| crystal | symmetry | case | functional | remark | result |
|---|---|---|---|---|---|
| aminated monoclinic-phase HfO2(001) whose surface holds 3.8 bridging NH2 and 3.8 bridging OH per nm² | - | etch step *Hf + *OH + HCl(g) → *Hf-Cl + H2O(g) (HCl turning OH into H2O), 1.06 nm² cell | rev-vdW-DF2//r2SCAN+rVV10 | not checked against measurements; the surface is metastable, as it has a lower form | energy barrier from the adsorbed state 0.12 eV; transition-state energy vs. reactants at infinite separation -0.13 eV |
| aqueous cleavage of the Si-N bond of Si(NHSiH3)3-NH2 (a cluster model of silicon nitride) by H2O2 (keeping its O-O bond) | - | 3 further explicit waters, etchant at 1 mol/L, associative path | ωB97M-V/C-PCM//B3LYP-D4 | this method missed its lab check | ΔG of the reactant complex vs. separated reactants (25 °C) 26.6 kJ/mol; ΔG_TS1 relative to the sum of the isolated reactants (Si–O bond making, T = 25 °C) 60.1 kJ/mol; ΔG of the adduct intermediate with respect to the separate reactants at 25 °C 17.5 kJ/mol; G(TS2) − G(separated reactants) for the Si–N bond-breaking step at 25 °C 14.5 kJ/mol; relative Gibbs energy of the post-reaction complex (25 °C, separated reactants as zero) -22.6 kJ/mol |
| hydroxylated beta-Ga2O3 (010) surface with 5.8 terminal and 5.8 bridging OH groups per square nanometre | - | reaction O-H* + ZnMe2 → O-ZnMe* + CH4 (first ligand exchange), 1.37 nm² cell | r2SCAN+rVV10 | - | length of the newly formed Zn-O bond in the product 1.95 angstrom |
| amorphous AlN | - | reaction Al-N + NH3 → Al-NH2 + H-N of one molecule with one Al-N bond, at one 1.9 Å bond picked as typical, with the attacked Al bonded to 4 N, and the leaving N to 4 Al at angles of 112°, 116° and 121° to the bond | r2SCAN+rVV10 | a learned potential made the glass; other bonds change too | ZPE correction to the energy of the reactant complex (relative to the isolated molecule and pristine glass) 0.14 eV |
| N solute at an asymmetric Σ75 (3 -4 0)/(2 -11 10) boundary (θ = 52.2°) in BCC Mo | - | lowest arrangement found, 1.34 solute atoms per nm² | LAK + Landauer transport | the same calculation in r2SCAN missed its lab check on pure metals' clean boundaries | increase in resistance-area product over the clean boundary 0.064 fΩ m²; specific resistance 1.06 fΩ m²; 1 − T̄ for electrons incident from the (3 -4 0) grain (T̄ = mean transmission probability) 55.1 %; 1 − T̄ for electrons incident from the (2 -11 10) grain (T̄ = mean transmission probability) 54.4 %; ballistic Landauer conductance per unit area 0.5146 ×10¹⁵ S/m² |
| gas-phase dissociation MoCp(allyl)(CO)2 → Mo(allyl)(CO)2 + Cp | - | - | PBE0-D3(BJ)//ωB97X-D3(BJ) | not checked against measurements; a ground state's spin is unsure | bond cleavage energy at 0 K 4.75 eV |
| HBr adsorbed on amorphous SiO2 functionalized with Si-CH3 groups at 4.1 per nm² | - | coverage 0.69 per nm², intact | r2SCAN+rVV10 | one small patch, and a learned potential made the glass | net Bader charge of the adsorbate -0.01 e; shift in the local vacuum level above the surface upon adsorption 0.11 eV |
| second intermediate in the aqueous cleavage of the Hf-O bond of Hf(OH)3-OSi(OH)3 (a cluster model of a silicate of Hf) by HF2⁻ | - | 3 further explicit waters, etchant at 1 mol/L, a path on which the metal first binds the new group; at this point: with the bond whole and a new group other than water on the metal | ωB97M-V/SMD//B3LYP-D4 | - | Wiberg bond order between the central Hf and the leaving O 0.69; IAO partial charge of the central Hf 1.77 e; leaving O atom charge (IAO) -0.99 e |
| clean TiN(100) | - | reaction phenol → C6H5O* + H* (by C-H scission, with the H going to the surface's N), 1.16 nm² cell | RPBE//r2SCAN+rVV10 | not checked against measurements | reaction energy from the separated reactants to the adsorbed products 1.25 eV |
| pristine C54 TiSi2(001) | - | surface Si atom (bonded to 2 Si and 3 Ti, and to 2 Si of the adsorbate; 0.1 Å below the adsorbate-free surface's top heavy atom) beside reacted Si2Cl6 (split into Cl2Si2 (on Si and Ti), 3 × Cl (on Ti) and Cl (on Si and Ti)), coverage 0.64 per nm² | r2SCAN+rVV10 | the thin slab distorts; the surface is metastable, as it has a lower form; other products may be lower | shortest Si-Si bond distance 2.40 angstrom; Si-Si bond length (max) 2.45 angstrom; minimum bond distance r_min(Si–Ti) 2.55 angstrom; largest bond length d(Si–Ti) 2.61 angstrom; shortest bond length Si-Si (to the adsorbate) 2.40 Å; longest bond length Si-Si (to the adsorbate) 2.50 Å |
| GaN(0001) with 75% of the surface Ga atoms terminated by OH and 25% by H2O, after adsorption of 7.6 HCl/nm² | - | 1.05 nm² cell | rev-vdW-DF2//r2SCAN+rVV10 | a rebuilt layer, which a real surface needn't reach; the polar slab has an unscreened field; the starting surface has a lower form | vacuum level offset between the modified and unmodified surfaces (modified minus unmodified), referenced to the bulk-like region of the slab 1.30 eV |
| clean Co(0001) surface | - | HfCl4 adsorbed on a full inhibitor layer of ethanol (bound by EtOH → C2H5O* + ½ H2; 5.4 per nm²), less one molecule per cell,, 1.47 nm² cell, gas at 10 Pa | transition-state theory on rev-vdW-DF2//r2SCAN+rVV10 | not checked against measurements; it binds more strongly between the inhibitors; rates may be too high at low temperature; the reference layer relaxed to a lower form; with estimated vibrations | base-10 logarithm of the equilibrium fractional coverage of the intact adsorbate at 250 °C, without reactions -10.6 |
| gaseous H2O⁺ | - | doublet, cation of: water | ωB97X-D3(BJ) | - | distance from central O to ligand H 1.005 angstrom; H–O–H valence angle 110 degrees |
| O vacancy in the interface region of SiO2 on Si(001), model 3 | - | 5.6 Å into the amorphous SiO2 from interface 1, at a site bonded to 2 Si, Fermi level at the VBM of Si, against O2 molecules | HSE | one site in one model; not converged with the cell's size; not checked against measurements | defect formation energy in charge state +1 7.57 eV |
| gaseous MoI5 | - | name: molybdenum pentaiodide | PBE0-D3(BJ)//ωB97X-D3(BJ) | not checked against measurements; probably a little low, as the bonds to iodine come out too short | vertical electron affinity (VEA) 3.41 eV; VDE of the anion 3.91 eV |
| amorphous CaMgSi2O6 | - | reaction Ca-O + H2O → Ca-OH + H-O of one molecule with one Ca-O bond, at one 2.24 Å bond picked for a low transition state, with the attacked Ca bonded to 5 O, and the leaving O to 1 Si, 1 Mg and 1 Ca at angles of 99° and 107° to the bond, in the product | r2SCAN+rVV10 | a learned potential made the glass; other bonds change too; the attacked bond doesn't fully break | distance of the departing oxygen atom from the attacked calcium atom 2.41 angstrom; distance from the molecule-derived O to the attacked Ca site 2.24 angstrom; O(molecule)–H(transferred) distance 2.98 angstrom; distance between the leaving O and the transferred H 1.00 angstrom |
| stepped silicon (001)-(2×1) surface, nonrebonded SB edge structure, all other surface sites capped by H | - | reaction GeH4(g) → GeH3* + H* (dissociative adsorption) at two neighbouring atoms of a step's edge (bare Si and bare Si), 4.73 nm² cell | transition-state theory on rev-vdW-DF2//r2SCAN+rVV10 | r2SCAN+rVV10 missed its lab check on barriers; a spin crossing wasn't calculated | log10 of the rate in s⁻¹ per unoccupied site for gas-phase reactant at 1 Torr crossing the barrier at 400 °C 4.4; log10 of the rate in s⁻¹ per unoccupied site for gas-phase reactant at 1 Torr crossing the barrier at 600 °C 4.0; log10 of the rate in s⁻¹ per unoccupied site for gas-phase reactant at 1 Torr crossing the barrier at 800 °C 3.9; log10 of the rate in s⁻¹ per unoccupied site for gas-phase reactant at 1 Torr crossing the barrier at 1000 °C 3.8 |
| O vacancy with 2 added F atoms near the amorphous HfO2/amorphous InGaZn4O7 interface | - | 6.7 Å into the amorphous InGaZn4O7 from interface 1 | r²SCAN | one site in one model; a nearby site is lower; a lower state of another sort isn't counted; not checked against measurements | binding energy of 2 F relative to free atoms (positive = bound), in charge state 0 before and after 9.56 eV |
| isolated neutral Mo–In diatomic system | - | lowest electronic state found | scalar-relativistic r2SCAN | - | ΔE from the lowest to the next-lowest electronic configuration found at R = 2.6 Å 0.03 eV |
| H-transfer step from adsorbed CH3C(CH3)C(CH3)CH3 to the Ru(0001) surface, CH3C(CH3)C(CH3)CH3* → CH3C(CH2)C(CH3)CH3* + H* | - | - | harmonic transition-state theory on optB88-vdW//rev-vdW-DF2 | the same calculation in rev-vdW-DF2 missed its lab check on barriers | log10 k_fwd (s⁻¹) at 200 °C 9.9; log10 k_fwd (s⁻¹) at 300 °C 10.3; log10 k_fwd (s⁻¹) at 400 °C 10.6; log10 of the reverse reaction rate per site in s⁻¹ at unit coverages and 300 °C 5.4; log10 of the reactive sticking probability at 300 °C 0.0 |
| Ca:HfO2 in the non-polar Pbcn phase, with Ca on 3.12% of cation sites and compensating V_O on 1.56% of O sites | - | clamped to the polar phase's (001) plane at -3% biaxial strain, in its own lowest orientation, one quasi-random Hf31CaO63 cell | r²SCAN | not checked against measurements | energy relative to the polar orthorhombic Pca2_1 film -20.5 meV per formula unit |
| monoclinic (P21/c) Hf0.5Zr0.5O2 with La on 12.5% of the cation sites and compensating vacancies on 3.12% of the O sites | - | clamped to the polar phase's (001) plane at -2% biaxial strain, in its own lowest orientation, one quasi-random Hf14Zr14La4O62 cell | r2SCAN+rVV10 | - | average Bader charge of La 2.14 e; average Bader charge of Hf 2.70 e; average Bader charge of Zr 2.67 e; average Bader charge of O -1.35 e |
| oxygen vacancy near the a-Al2O3/a-In3GaZn2O8 interface | - | 1.7 Å into the amorphous In3GaZn2O8 from interface 2, total charge 0, reaction: the O vacancy + H2 → 2 H on its cations | HISS + transition-state theory with a kT/h prefactor | one path at one site in one model; an end point may not be fully relaxed; not checked against measurements | log10 of the ZPE-corrected forward rate constant in s⁻¹ at 125 °C 1.2; log10 of the ZPE-corrected forward rate constant in s⁻¹ at 400 °C 6.2; log10 k_r (s⁻¹, ZPE-corrected, T = 125 °C) -1.9; log10 k_r (s⁻¹, ZPE-corrected, T = 400 °C) 4.4 |
| clean Cu2O(111) surface | - | ordered monolayer of the phosphonic acid C11H26NO3P (R-PO(OH)2 → RPO3H* + H*, R = 11-aminoundecyl, H* on a surface anion), 3.23 molecules per nm², 1 per cell | optB88-vdW on rev-vdW-DF2 geometries | not checked against measurements; a non-stoichiometric surface may be more stable; includes a rearrangement of the surface | per-molecule reaction energy ΔE_r (from the uncoated surface and gaseous reactant, ΔE_r < 0 favorable) -3.58 eV |
| the gas-phase reaction SiCl3(NiPr2) → SiCl3(NHiPr) + propene | - | - | transition-state theory on ωB97M(2)//PBE0-D3(BJ) | not checked against measurements | decadic logarithm of k∞ in s⁻¹ at a temperature of 200 °C -18.0; decadic logarithm of k∞ in s⁻¹ at a temperature of 300 °C -12.4; decadic logarithm of k∞ in s⁻¹ at a temperature of 400 °C -8.5 |
| short-circuited Pt/PbTiO3/Pt heterostructure (tetragonal P4mm film, all layers (001)-oriented) | - | 17 cation planes thick, ending in TiO2, fcc Pt strained to fit the film, abrupt single-domain model, with Nb in place of all the outermost cations at its top interface, polarized away from the top interface | TASK on r2SCAN+rVV10 geometries | not checked against measurements | change in electron barrier height at the top interface relative to the stoichiometric interface -0.50 eV |
| Co dopant at the coincidence-site-lattice interface between Cu(111) and two stacked graphene sheets | - | one solute atom per 0.66 nm², matched at 12:13 surface cells, rotated by 16.1°, graphene strained by -1.5% and -1.5% | r2SCAN+rVV10 | not checked against measurements; an idealized interface, with no sites tried inside the graphene | ΔE_seg^s, bulk Cu substitutional site → Cu fracture surface (negative if segregation is favored) 0.01 eV |
| 6-cation-layer free-standing (10-10) slab of hexagonal wurtzite ZnO (P63mc) | - | 2×1 cell, with 2 × (O replaced by NH) on each face per 34 Å² cell | r2SCAN+rVV10 | not checked against measurements; unsure, as the film's gap is nearly or fully closed in r2SCAN+rVV10 | surface energy (mean of both faces, relative to the crystal and free NH3 and H2O at 0 K) 1.75 J m⁻²; energy relative to the bulk wurtzite (P63mc) phase and free NH3 and H2O at 0 K 306.0 meV per cation; surface functionalization energy per O replaced by NH (from the bare film, reactant NH3, byproduct H2O, negative if downhill) 0.481 eV |
| short-circuited Nb(110)/wurtzite AlN(0001)/Nb(110) capacitor | - | 8 cation planes thick, bcc Nb strained to fit the film, abrupt single-domain model | TASK on r2SCAN+rVV10 geometries | the same calculation in r2SCAN+rVV10 missed its lab check; includes any change in the interface's bonding | change in electron Schottky barrier height on polarization reversal (P away from minus toward the electrode) -0.63 eV |
| NH2 on the Si-terminated (110) surface of Mo3Si | - | - | optB88-vdW//rev-vdW-DF2 | the same calculation in rev-vdW-DF2 missed its lab check | reaction energy of formation from gaseous NH3 and gaseous H2 -0.88 eV |
| Ti2N | P42/mnm | Ag diffusing by the vacancy mechanism, on Ti's site, paired with a vacancy of Ti | RPBE on r2SCAN geometries | not checked against measurements; the host rearranges differently round the pair and the lone vacancy | solute–vacancy binding energy (positive = attractive) 0.80 eV |
| bare Cu(111) | - | reaction [C5H4N]* + Hf(NMe2)4 → NMe2* + [C5H4N]Hf(NMe2)3* (Hf(NMe2)4 = tetrakis(dimethylamido)hafnium) at a full inhibitor layer of pyridine (bound by pyridine → C5H4N* + ½ H2; 4.7 per nm²), less one molecule per cell,, 1.48 nm² cell, gas at 10 Pa | transition-state theory on optB88-vdW//r2SCAN+rVV10 | not checked against measurements; from a constrained structure, not a true saddle; with estimated vibrations | log10[k(250 °C)/s⁻¹] for the adsorbed precursor state reacting -7.4 |